Calculations on the (0001) intermetallic PtHg surface in No. 191 with RPBE (remark: on the Pt3Hg side of (0001), next to Hg and Pt) yield an E_ads(dissociated O2, adjacent fragments, RPBE) of 0.50 eV.